First-principles data

(O$_2$)_i in amorphous In–Ga–Zn–O (In:Ga:Zn = 3:1:1), charge -1, as a superoxide ion, with O bonded to In at 2.39 Å, and O bonded to In at 2.24 Å, Ga at 2.30 Å
functional: DFT (r2SCAN)
remark: a learned potential made the glass
internuclear separation of the bonded O–O pair: 1.321 Å
harmonic frequency of the defect's highest localized mode with the host clamped: 1177 cm⁻¹
average partial charge of that oxygen from Bader analysis: -0.40 e

clean Cu(111) surface versus an a-Ta$_2$O$_5$ surface with 4.7 OH groups per nm², initial uptake of (cyclopentadienyl)tris(dimethylamido)hafnium with no inhibitor, partial pressure of the precursor: 10 Pa
functional: transition-state theory on rev-vdW-DF2//r2SCAN+rVV10 (no better than guessing on published processes)
remark: this method missed its lab check on sticking probabilities; first steps on ideal surfaces, not a film's selectivity; one patch of a glass that a learned potential made; the slab has a lower form; this approach missed its lab check on selectivity; uptake on Cu(111) may be too high; uptake on Ta2O5 may be too high
base-10 logarithm of the uptake rate on Cu(111) relative to Ta$_2$O$_5$ at 150 °C: -1.6
base-10 logarithm of the uptake rate on Cu(111) relative to Ta$_2$O$_5$ at 250 °C: -2.5
base-10 logarithm of the uptake rate on Cu(111) relative to Ta$_2$O$_5$ at 350 °C: -3.1

In-Ga-O in the amorphous phase (In:Ga at. ratio 1:5), Ga atom (neighbours O at 1.80, 1.83, 1.93 and 1.96 Å; nearest metal Ga at 2.91 Å; 2.04 Å from the defect) at an O vacancy (charge +2; the missing O was bonded to 3 Ga; nearest metals Ga at 2.0 Å, Ga at 2.2 Å, Ga at 2.3 Å, Ga at 3.2 Å and Ga at 3.9 Å)
functional: LAK ΔSCF on r2SCAN geometries
remark: not checked against measurements; a learned potential made the glass; without the cell's charged background, about 0.2 eV higher per unit of positive charge
gallium 2p core-level binding energy minus its mean value in the film without defects: 0.61 eV

SiMe3(NMe2) adsorbed on bare GaN(10-10), intact molecule, surface coverage 1.01 nm^-2
functional: r2SCAN+rVV10
remark: at best metastable, as a reacted form is lower in r2SCAN+rVV10
distortion energy of the surface on adsorption: 0.32 eV
distortion energy of the adsorbate, E$_{dist}$,ads: 0.39 eV
interaction energy (E$_{int}$) of the distorted fragments, adsorbate and surface: -2.44 eV
dispersion component of the adsorption energy from the nonlocal correlation functional: -0.58 eV

β-phase Si$_3$N$_4$ (0001) surface functionalized with fluorine at 6.0 atoms/nm² and NH at 6.0 groups/nm², etch step (*N)2(*NH)SiF + CH3F(g) → (*N)2SiF2 + *NH(CH3) (CH3F breaking the Si-N back bond (to *NH)), A$_{cell}$ = 1.50 nm²
functional: HSE06-D3(BJ)//r2SCAN+rVV10
remark: r2SCAN+rVV10 missed its lab check on barriers; a lower path may exist
E(TS) − E(adsorbed reactants): 4.01 eV
E$_{TS}$ (relative to separated reactants): 3.69 eV
backward barrier from a reaction intermediate: 2.51 eV
overall barrier height (largest energy of any state relative to any preceding state): 4.01 eV

diamond cubic silicon (space group Fd$\bar{3}$m, cubic), B–Fe complex (B$_{Si}$–Fe$_{i}$), charge 0, spin 3/2, about C3v symmetry, nucleus: Si with 4 Si at 2.36 to 2.47 Å and 1 Fe at 2.41 Å, 2.41 Å from the atom with the most spin, mean of 3 alike
functional: hybrid DFT (HSE06)
remark: the isotropic part lacks core polarization
²⁹Si A-tensor principal component of least magnitude: -1.06 MHz
²⁹Si A-tensor principal component of second-largest magnitude: -3.88 MHz
largest-magnitude principal component of A(²⁹Si): -6.93 MHz

delta′-Al3Li (space group Pm-3m)
functional: DFT-PBEsol
remark: not checked against measurements
dimensionless electron–phonon coupling λ$_{el}$-ph: 0.373
transport electron-phonon coupling constant λ$_{tr}$: 0.336
logarithmic average phonon frequency ω$_{log}$: 26.3 meV

Mo(110), with half a layer of O in threefold hollows (2×1), surface Mo atom (bonded to O and 10 Mo, and to O of the adsorbate; 1.1 Å below the adsorbate-free surface's top heavy atom) beside intact adsorbed MeOH, coverage 0.89 per nm²
functional: RPBE ΔSCF on r2SCAN+rVV10 geometries
Mo 3d5/2 core-electron binding energy (CEBE) from E$_F$ on a scale anchored to one measured line: 228.14 eV
molybdenum 3d5/2 core-electron binding energy shift (ΔCEBE) from the same level in the substrate: 0.24 eV

the reaction RuOF2* → RuF2* + O* on Ru(0001)
functional: harmonic transition-state theory on optB88-vdW//rev-vdW-DF2
remark: the same calculation in rev-vdW-DF2 missed its lab check on barriers; further bonds break past the saddle
log10 of the forward rate constant in s⁻¹ at 200 °C: 9.8
log10 of the forward rate constant in s⁻¹ at 300 °C: 10.4
log10 of the forward rate constant in s⁻¹ at 400 °C: 10.8
log10 of the reverse rate constant in s⁻¹ at 300 °C, per site at unit coverages: 5.2
common logarithm of the reaction probability per molecule striking the surface from the gas at 300 °C: 0.0

reaction of HF with GeH$_2$(OH)–SGeH$_3$ (model compound for GeS$_2$) that cleaves the Ge–S linkage in aqueous solution, explicit solvation by 3 further H2O, 1 mol dm⁻³ etchant, by an associative mechanism
functional: ωB97M-V/C-PCM//B3LYP-D4
remark: this method missed its lab check
overall free-energy barrier ΔG‡ (25 °C, largest climb from the reactants or any earlier minimum): 74.8 kJ/mol
base-10 logarithm of the per-bond Eyring rate in s⁻¹ at 25 °C and an etchant concentration of 1 mol L⁻¹: -0.3

Si4O5N2 on Si(001), Si dangling bond (backed by three Si, a model of the Pb1 centre) with added H near the interface, 1.1 Å into the Si from interface 2
functional: hybrid DFT (HSE06)
remark: one site in one model; a lower structure may be missing; this method missed its lab check
binding energy ΔE$_b$ at E$_F$ − E$_V$(Si) = 0 (reference: H interstitial 5.5 Å into the Si, positive for a bound state): 1.65 eV
hydrogen binding energy relative to its interstitial position 5.5 Å into the silicon (Fermi energy at the centre of the Si band gap, positive if favourable): 2.34 eV
binding energy relative to interstitial H at a depth of 5.5 Å in the Si (positive if bound) with the Fermi level at the Si conduction band minimum: 2.31 eV

amorphous phase of InGaZnO$_4$ (3 K/ps quench), In atom (neighbours O at 2.01, 2.03, 2.05 and 2.14 Å; nearest metal Zn at 2.86 Å; 2.47 Å from the defect) at an O vacancy (charge +2; the missing O was bonded to 1 In, 1 Ga and 2 Zn; nearest metals Zn at 2.1 Å, Zn at 2.3 Å, In at 2.5 Å, Zn at 3.0 Å and Ga at 3.1 Å)
functional: LAK ΔSCF on r2SCAN geometries
remark: not checked against measurements; a learned potential made the glass; includes a lasting rearrangement of the glass; without the cell's charged background, about 0.2 eV higher per unit of positive charge
indium 3d core-level binding energy minus its mean value in the film without defects: 0.33 eV